| Formula | Space group | Case | Functional | Remark | Result |
|---|---|---|---|---|---|
| carbon | Fd-3m | brittle cleavage parallel to the (310) crystallographic plane, atoms of one plane partitioned between the two half-crystals | r2SCAN meta-GGA | this cut was chosen for its relaxed work, and a flat one may break fewer bonds; on a k-mesh that may miss the band edges | calculated band gap at a rigid opening of 1.05 Å 0.00 eV; calculated band gap at a rigid opening of 1.4 Å 0.04 eV; calculated band gap at a rigid opening of 1.9 Å 0.77 eV; calculated band gap at a rigid opening of 2.6 Å 1.20 eV; calculated band gap at a rigid opening of 3.6 Å 1.33 eV |
| InP | P63mc | wurtzite structure, in tension along [0001], other stresses relaxed | HSE06 on r²SCAN geometries | on a coarse k-mesh that may miss the band edges | band-gap energy at the highest point of the r2SCAN stress–strain curve 0.18 eV |
| LiTaO3 | R3c | cleavage on the (10-11) plane, LiNbO3-type structure, a corrugated cut whose sides interlock by 0.60 Å, with O outermost on both sides | r2SCAN meta-GGA | this cut was chosen for its relaxed work, and a flat one may break fewer bonds; on a k-mesh that may miss the band edges | calculated band gap at a rigid opening of 1.05 Å 2.62 eV; calculated band gap at a rigid opening of 1.4 Å 2.27 eV; calculated band gap at a rigid opening of 1.9 Å 1.74 eV; calculated band gap at a rigid opening of 2.6 Å 1.06 eV; calculated band gap at a rigid opening of 3.6 Å 0.35 eV |
| cadmium telluride | F-43m | tensile axis ∥ [211], all other σij = 0 | r2SCAN meta-GGA | on a k-mesh that may miss the band edges | calculated band gap at 22.5% tensile strain 0.74 eV |
| AlN | P63mc | cleavage on the (01-12) plane, wurtzite structure, a corrugated cut whose sides interlock by 0.61 Å, with N outermost on both sides | r2SCAN meta-GGA | this cut was chosen for its relaxed work, and a flat one may break fewer bonds; on a k-mesh that may miss the band edges | calculated band gap at a rigid opening of 1.05 Å 1.42 eV; calculated band gap at a rigid opening of 1.4 Å 0.36 eV; calculated band gap at a rigid opening of 1.9 Å 0.38 eV; calculated band gap at a rigid opening of 2.6 Å 0.23 eV; calculated band gap at a rigid opening of 3.6 Å 0.00 eV |
| boron arsenide | F-43m | shear plane (111), shear direction [11-2], constant isotropic confining pressure 8 GPa, all other stresses relaxed, stress and strain zeroed after pressurization | HSE06 on r²SCAN geometries | on a coarse k-mesh that may miss the band edges | band-gap energy at the highest point of the r2SCAN stress–strain curve 0.00 eV |
| GaAs | F-43m | ordered alloy with Mn on 1 of 8 Ga sites, neutral Ga7MnAs8 cell of symmetry F-43m, in tension along [111], other stresses relaxed | r2SCAN meta-GGA | on a coarse k-mesh that may miss the band edges | Eg at the highest stress reached in r2SCAN (highest filled to lowest empty state, 0 if the impurity supplies carriers) 0.00 eV |
| silicon carbide | F-43m | tensile axis ∥ [221], all other σij = 0 | HSE06 on r²SCAN geometries | on a coarse k-mesh that may miss the band edges | band-gap energy at the highest point of the r2SCAN stress–strain curve 1.44 eV |
| indium(III) oxide | Ia-3 | C-type structure, uniaxial tensile stress along [110] | HSE06 on r²SCAN geometries | on a coarse k-mesh that may miss the band edges | band-gap energy at the highest point of the r2SCAN stress–strain curve 2.12 eV |
| Ge | Fd-3m | ordered alloy with S on 1 of 16 Ge sites, neutral Ge15S cell of symmetry R3m, in tension along [111], other stresses relaxed | r2SCAN meta-GGA | on a k-mesh that may miss the band edges | calculated Eg at a tensile strain of 0% (highest filled to lowest empty state, 0 if the impurity supplies carriers) 0.00 eV; calculated Eg at a tensile strain of 1% (highest filled to lowest empty state, 0 if the impurity supplies carriers) 0.00 eV; calculated Eg at a tensile strain of 2.5% (highest filled to lowest empty state, 0 if the impurity supplies carriers) 0.00 eV; calculated Eg at a tensile strain of 5% (highest filled to lowest empty state, 0 if the impurity supplies carriers) 0.00 eV; calculated Eg at a tensile strain of 7.5% (highest filled to lowest empty state, 0 if the impurity supplies carriers) 0.00 eV; calculated Eg at a tensile strain of 10% (highest filled to lowest empty state, 0 if the impurity supplies carriers) 0.00 eV |
| aluminum oxide | R-3c | brittle cleavage along a (01-12) sheet of Ca solutes occupying Al lattice sites, corundum-type structure, 2.05 Ca per nm² or 1 per 2 primitive cells of the plane, neutral cell, cut between atomic planes 1.35 Å apart, with O outermost on both sides | r2SCAN meta-GGA | on a k-mesh that may miss the band edges | calculated band gap at a rigid opening of 2.2 Å 0.11 eV |
| GeTe | R3m | polar rhombohedral structure, in biaxial tension in (11-20), equal strains in the plane, free along its normal | HSE06 on r²SCAN geometries | past the first instability in r2SCAN; on a coarse k-mesh that may miss the band edges | band-gap energy at the highest point of the r2SCAN stress–strain curve 0.50 eV |